First-principles data

Formula; Theory; Remark; Downhill hop rate across the step edge, per path, 25 °C [s⁻¹]; Downhill hop rate across the step edge, per path, 100 °C [s⁻¹]; Downhill hop rate across the step edge, per path, 250 °C [s⁻¹]; Downhill hop rate across the step edge, per path, 400 °C [s⁻¹]
single Zr adatom at a close-packed step on the Ir(100) surface; transition-state theory on RPBE with r2SCAN+rVV10's prefactor; the same calculation in r2SCAN+rVV10 missed its lab check on barriers; 1.5e-15; 4.4e-10; 0.00076; 2.2
single Co adatom at a close-packed step on the Rh(100) surface; transition-state theory on RPBE with PBEsol's prefactor; the same calculation in r2SCAN+rVV10 missed its lab check on barriers; 2.8e-05; 0.077; 640; 96000
a single Nb adatom at an A step (with a square microfacet) of Cu(111); transition-state theory on PBEsol with r2SCAN+rVV10's prefactor; "the same calculation in r2SCAN+rVV10 missed its lab check on barriers; the adatom is metastable, as it's lower once it enters or rearranges the surface"; 1.8e-06; 0.0072; 94; 18000
single Ir atom adsorbed at the B step edge (triangular microfacet) of Hf(0001); transition-state theory on PBEsol; "the same calculation in r2SCAN+rVV10 missed its lab check on barriers; the adatom is metastable, as it's lower once it enters or rearranges the surface"; 2.5e-23; 2.7e-16; 2.8e-08; 0.00077
isolated Pd adatom at the A step of stepped Pt(111) (square microfacet); transition-state theory on RPBE with PBEsol's prefactor; the same calculation in r2SCAN+rVV10 missed its lab check on barriers; 430000; 9.5e+06; 3.2e+08; 2.3e+09
single Rh atom adsorbed at the B step edge (triangular microfacet) of Pd(111); transition-state theory on RPBE with PBEsol's prefactor; "the same calculation in r2SCAN+rVV10 missed its lab check on barriers; the adatom is metastable, as it's lower once it enters or rearranges the surface; the slab's magnetism may be an artefact"; 99; 12000; 2.7e+06; 5.6e+07